gaseous V(OH)4, name: tetrahydroxovanadium | ωB97M-V without VV10//ωB97X-D3(BJ) (remark: not checked against measurements) | α_iso (static, electronic) 8.02 Å3
gaseous MoOF3, name: trifluorooxomolybdenum | ωB97M-V without VV10//ωB97X-D3(BJ) (remark: not checked against measurements) | α_iso (static, electronic) 5.90 Å3
gaseous InH(OMe)2, name: hydridodimethoxoindium | ωB97M-V without VV10//ωB97X-D3(BJ) (remark: not checked against measurements) | α_iso (static, electronic) 10.4 Å3
gaseous AlF(OH)2, name: fluorodihydroxoaluminium | ωB97M-V without VV10//ωB97X-D3(BJ) (remark: not checked against measurements) | α_iso (static, electronic) 4.52 Å3
gaseous ZrF4(SMe2), name: (dimethyl sulfide)tetrafluorozirconium | ωB97M-V without VV10//ωB97X-D3(BJ) (remark: not checked against measurements) | α_iso (static, electronic) 12.3 Å3
gaseous HfMe4, name: tetramethylhafnium | ωB97M-V without VV10//ωB97X-D3(BJ) (remark: not checked against measurements) | α_iso (static, electronic) 14.5 Å3
gaseous SnCl(NH2)2, name: diamidochlorotin | ωB97M-V without VV10//ωB97X-D3(BJ) (remark: not checked against measurements) | α_iso (static, electronic) 11.9 Å3
gaseous AsOBr2, name: dibromooxoarsenic | ωB97M-V without VV10//ωB97X-D3(BJ) (remark: not checked against measurements) | α_iso (static, electronic) 12.4 Å3
gaseous IrBr, name: iridium monobromide | ωB97M-V without VV10//ωB97X-D3(BJ) (remark: not checked against measurements) | α_iso (static, electronic) 9.34 Å3
gaseous Ga(NH2), name: amidogallium | ωB97M-V without VV10//ωB97X-D3(BJ) (remark: not checked against measurements) | α_iso (static, electronic) 7.00 Å3
gaseous MgH2, name: magnesium dihydride | ωB97M-V without VV10//ωB97X-D3(BJ) (remark: not checked against measurements) | α_iso (static, electronic) 5.13 Å3
gaseous NbBr2, name: niobium dibromide | ωB97M-V without VV10//ωB97X-D3(BJ) (remark: not checked against measurements) | α_iso (static, electronic) 13.4 Å3
gaseous SiMe(NMe2)3, name: tris(dimethylamino)(methyl)silane | ωB97M-V without VV10//ωB97X-D3(BJ) (remark: not checked against measurements) | α_iso (static, electronic) 20.6 Å3
gaseous ZnCl(NMe2), name: chloro(dimethylamido)zinc | ωB97M-V without VV10//ωB97X-D3(BJ) (remark: not checked against measurements) | α_iso (static, electronic) 11.0 Å3
gaseous iPr-fmd, name: the neutral radical of the N,N'-diisopropylformamidinato ligand | ωB97M-V without VV10//ωB97X-D3(BJ) (remark: not checked against measurements) | α_iso (static, electronic) 16.7 Å3
gaseous MoO2Cl, name: chlorodioxomolybdenum | ωB97M-V without VV10//ωB97X-D3(BJ) (remark: not checked against measurements) | α_iso (static, electronic) 8.57 Å3
gaseous SbPhCl2, name: dichloro(phenyl)antimony | ωB97M-V without VV10//ωB97X-D3(BJ) (remark: not checked against measurements) | α_iso (static, electronic) 20.7 Å3
gaseous Al(vinyl)Cl2, name: dichloro(vinyl)aluminium | ωB97M-V without VV10//ωB97X-D3(BJ) (remark: not checked against measurements) | α_iso (static, electronic) 11.3 Å3
gaseous SeI, name: selenium monoiodide | ωB97M-V without VV10//ωB97X-D3(BJ) (remark: not checked against measurements) | α_iso (static, electronic) 9.43 Å3
gaseous PO(OMe), name: methoxooxophosphorus | ωB97M-V without VV10//ωB97X-D3(BJ) (remark: not checked against measurements) | α_iso (static, electronic) 6.36 Å3
gaseous SeHI, name: hydridoiodoselenium | ωB97M-V without VV10//ωB97X-D3(BJ) (remark: not checked against measurements) | α_iso (static, electronic) 9.59 Å3
gaseous InMe2(NEt2), name: (diethylamido)dimethylindium | ωB97M-V without VV10//ωB97X-D3(BJ) (remark: not checked against measurements) | α_iso (static, electronic) 18.5 Å3
gaseous Mo(cod)(CO)4, name: tetracarbonyl(1,5-cyclooctadiene)molybdenum | ωB97M-V without VV10//ωB97X-D3(BJ) (remark: not checked against measurements) | α_iso (static, electronic) 28.7 Å3
gaseous AsH2(OMe), name: methoxyarsine | ωB97M-V without VV10//ωB97X-D3(BJ) (remark: not checked against measurements) | α_iso (static, electronic) 7.47 Å3